Crystal, Space group, System, Method, Result
BK4Pt2, I4/mmm, -, r²SCAN, volume per atom 41.7 A^3/atom
Al8Cu4Pa, I4/mmm, -, r²SCAN, volume per atom 15.1 A^3/atom
LaAg2Si2, I4/mmm, (001) surface, GGA-PBE, surface energy σ 1.16 J/m2
"ZrO2: monoclinic ZrO2 with 1 Nb added, and 1 O and 1 Zr removed, in charge state +1, structure 3b37d9", -, -, r²SCAN, energy relative to the initial configuration -0.65 eV
β-AlLi5O4, -, -, r²SCAN, formation energy -2.39 eV atom⁻¹
CaCu3Si3Y2(001), Amm2, -, r²SCAN, surface energy σ 1.25 J/m2
Se7Sn4Sr3, C2, -, r2SCAN+rVV10, formation energy -1.26 eV atom⁻¹
Cu3O2Tl, P-3m1, -, r2SCAN+rVV10, volume per atom 15.2 A^3/atom
CaRh2Si2(001), I4/mmm, different surface termination, r²SCAN, surface energy σ 1.34 J/m2
TMS–NHMe at a process temperature of 180 °C, -, -, B3LYP-D3(BJ), energy at the saddle point on the oxide surface 0.40 eV; energy change for the reaction on oxide -0.82 eV
CsIr2Sn2, I4/mmm, -, r²SCAN, volume per atom 28.6 A^3/atom
ThRhSb, F-43m, (110) surface, r2SCAN+rVV10, surface energy σ 1.40 J/m2
GeNi2PTb, I4mm, -, r²SCAN, ρ_calc 8.47 g/cm³; formation energy ΔE_cp relative to the most competing phases -8 meV/atom; density of states at the Fermi energy 0.42 per eV per atom
Ba3Lu2O5Se, P4/mmm, -, GGA-PBEsol, volume per atom 19.1 A^3/atom
CaCsP(0001), P6_3/mmc, -, r2SCAN+rVV10, surface energy σ 0.27 J/m2
Au3BaGeSc4, P4/nmm, -, r²SCAN, formation energy -0.80 eV atom⁻¹